## Sc6SiSe3S2 in C2/m
PET-OMAD-S (machine-learned potential) results
bulk elastic modulus: 87 GPa

## Bi4STe2Se3 in Cm
GFN1-xTB (tight binding) results
bulk elastic modulus: 55 GPa

## SrSbO2Cl in P21/m
PBEsol results
bulk elastic modulus: 39 GPa

## Fe6Co in R-3m
MEAM (force field) results
bulk elastic modulus: 187 GPa

## Rh2As2TeSe in P2_1
PET-OMAD-S (machine-learned potential) results
bulk elastic modulus: 131 GPa

## Ti6MoCo5 in Immm
PBEsol results
bulk elastic modulus: 186 GPa

## CdHg2S3 in Cmc2_1
r²SCAN results
bulk elastic modulus: 59 GPa

## Mo4WAl in C2/m
PBEsol results
bulk elastic modulus: 248 GPa